Within LDA, rock-salt ScN in Fm-3m (+4.5% uniaxial strain along [111], other dimensions held) is found to have a lowest optical phonon frequency at Γ (imaginary shown as negative) of 266.6 cm⁻¹.
Within PBEsol, hexagonal Nb-Ni-Cu-Al compound NbNiCuAl in #187 is found to have an average volume per atom of 14 Å3/atom.
Within r2SCAN, hexagonal Zr-Au-Hg compound ZrAuHg4 in #191 is found to have an average DOS within approximately ±0.2 eV of the Fermi level of 0.475 states/eV per atom.
tetragonal Sr-Pt-Zn-Cd compound SrPt2ZnCd in #119 (on the lattice of SrPt2ZnIn) was studied in r2SCAN, where its average nearest-neighbor distance ⟨dNN⟩ equals 2.772 Å and its average distance from the Cd site to its 8 nearest neighbors equals 2.855 Å.
Ti2MoNi in P4/mmm was studied in PET-OMat-S (machine-learned potential) (remark: without LO-TO splitting), where its maximum zone-center phonon frequency (no LO-TO splitting) equals 295 cm⁻¹.
IrCuAl4 in I422 was studied in PET-OMat-S (machine-learned potential), where its single-crystal elastic constant C11 equals 141.4 GPa, its single-crystal elastic constant C12 equals 144.5 GPa, its single-crystal elastic constant C13 equals 78.47 GPa, its single-crystal elastic constant C33 equals 170.0 GPa and its single-crystal elastic constant C44 equals 14.93 GPa.
Ti2InB2 in Cmmm was studied in HSE06, where its calculated energy band gap equals 0.0 eV.
Within SOGGA11, monoclinic rubidium gold copper sulfide Rb2AuCuS2 in #12 is found to have an average volume per atom of 40 Å3/atom.
Within LDA, tetragonal barium metatantalate in #123 (on the lattice of SrTa2O6) is found to have a calculated direct gap Eg,dir of 2.547 eV. When unstrained BaTa2O6 (tetragonal, P4/mbm) is measured, the band gap is 3.8 eV.
BaCu2P4 in I4/mmm was studied in MACE-MPA-0 (machine-learned potential), where its average volume per atom equals 20 Å3/atom.
Within RS-DDH, cubic silver tetracyanoborate in #215 (+2.25% uniaxial strain along [111], other dimensions held) is found to have a calculated energy band gap of 8.2 eV.
orthorhombic La-Rh-In compound LaRhIn2 in #63 was studied in HISS, where its lowest optical phonon frequency at Γ (imaginary shown as negative) equals 77.80 cm⁻¹.